r²SCAN run on SrNi₄Ge₄ [No. 87] finished: interband ε_2 at 0.5 eV = 18, interband ε_2 at 0.75 eV = 10, interband ε_2 at 1 eV = 15, interband ε_2 at 1.25 eV = 20, interband ε_2 at 1.5 eV = 29, interband ε_2 at 2 eV = 28
r²SCAN run on K₅AuF₈ [No. 82] finished: effective mass of electrons in the (001) plane = 6.2 mₑ
r2SCAN+rVV10 run on indium monophosphide [No. 136] finished: principal component of the electric field gradient at the indium site = 5.78 ×10²¹ V/m², EFG asymmetry (In) = 0.12, modulus of the indium nuclear quadrupole coupling e²Qq/h = 108 MHz, frequency of the uppermost In NQR line = 18.0 MHz, principal component of the electric field gradient at the phosphorus site = 0.50 ×10²¹ V/m², EFG asymmetry (P) = 0.45
HSE06 run on Ac₃Cu₂CoO₉ [No. 164] finished: calculated minimum direct band gap = 0.53 eV
r²SCAN run on LaMg₂MnN₄ [No. 31] finished: number of electrons in occupied 5d states per La atom = 1.5, centroid of the occupied La 5d PDOS (E_VBM = 0) = -3.29 eV, number of electrons in occupied 4f states per La atom = 0.2, centroid of the occupied La 4f PDOS (E_VBM = 0) = -2.38 eV, number of electrons in occupied 3d states per Mn atom = 5.0, centroid of the occupied Mn 3d PDOS (E_VBM = 0) = -3.83 eV
r²SCAN run on Ti₂Ta₃Rh [No. 12] finished: avg. Bader charge (Ti) = 1.08 e, avg. Bader charge (Ta) = -0.19 e, avg. Bader charge (Rh) = -1.58 e
r2SCAN+rVV10 run on Sc(NH₃)₂Br₃ [No. 2] finished: number of electrons in occupied 3d states per Sc atom = 1.3, centroid of the occupied Sc 3d PDOS (E_VBM = 0) = -1.90 eV, number of electrons in occupied 2p states per N atom = 4.3, centroid of the occupied N 2p PDOS (E_VBM = 0) = -5.11 eV, number of electrons in occupied 1s states per H atom = 0.4, centroid of the occupied H 1s PDOS (E_VBM = 0) = -6.40 eV
r²SCAN run on CuHgPtO4 [Imma] finished: minimum Cu–O interatomic distance = 1.97 Å, minimum Pt–O interatomic distance = 2.02 Å, minimum Hg–O interatomic distance = 2.24 Å
r²SCAN run on Fe₆Ge₂Si [No. 189] finished: interband ε_2 at 0.5 eV = 38, interband ε_2 at 0.75 eV = 40, interband ε_2 at 1 eV = 51, interband ε_2 at 1.25 eV = 41, interband ε_2 at 1.5 eV = 34, interband ε_2 at 2 eV = 26
r2SCAN+rVV10 run on K₂PtI₂Br₄ [No. 139] finished: number of electrons in occupied 3p states per K atom = 6.0, centroid of the occupied K 3p PDOS (E_VBM = 0) = -12.87 eV, number of electrons in occupied 5d states per Pt atom = 8.4, centroid of the occupied Pt 5d PDOS (E_VBM = 0) = -3.64 eV, number of electrons in occupied 5p states per I atom = 5.3, centroid of the occupied I 5p PDOS (E_VBM = 0) = -1.51 eV
r²SCAN run on Y₆C₂ON₂ [No. 12] finished: average interband ε₂ between 800 and 2500 nm = 8.8
r²SCAN run on Y2FeB6 [Pbam] finished: ε′(633 nm) = 8.5, imaginary permittivity ε″ at 633 nm = 18